MnZnS$_{2}$ (Cm), +0.5% biaxial strain in the (001) plane by DFT-PBE → longest Mn–neighbour distance in the first coordination sphere 2.413 Å, lattice strain Δd/d$_{0}$ of the (001) planes -0.373 %
MnFeNi$_{2}$ (Pmmm), +2% biaxial strain in the (001) plane by DFT-PBEsol → longest Mn–neighbour distance in the first coordination sphere 2.532 Å, lattice strain Δd/d$_{0}$ of the (001) planes -1.071 %